At the r²SCAN+U level, TlBaVF6 (space group P3m1) shows a formation energy from the elements of -3.30 eV/atom.

According to r²SCAN, AgSc5S8 (space group F-43m) has a formation energy from the elements of -1.95 eV/atom.

According to r²SCAN, Hf4AgSi4 (space group C2/m) has a formation energy from the elements of -0.69 eV/atom.

According to r²SCAN+rVV10, Cs2Gd2Se3S (space group P3m1) has a formation energy from the elements of -2.04 eV/atom.

At the r²SCAN level, KPtTeO6 (space group P312) shows a formation energy from the elements of -1.04 eV/atom.

At the r²SCAN level, SrNiAsH (space group P4/nmm) shows a formation energy from the elements of -0.74 eV/atom.

According to r²SCAN+rVV10, Mn2Te2Se (space group R-3m) has a formation energy from the elements of -0.56 eV/atom.

At the r²SCAN+rVV10 level, C30H32N4O2S2 (space group P-1) shows a formation energy from the elements of -0.08 eV/atom.

At the r²SCAN level, Sb3O7 (space group Imma) shows a formation energy from the elements of -1.31 eV/atom.

At the r²SCAN+U level, Ba10MnRu4O20 (space group I4/mmm) shows a formation energy from the elements of -2.44 eV/atom.

At the r²SCAN level, ScTaNb4 (space group P-1) shows a formation energy from the elements of 0.10 eV/atom.

At the r²SCAN level, Y2Sc4Sn3O2 (space group I4/mmm) shows a formation energy from the elements of -1.71 eV/atom.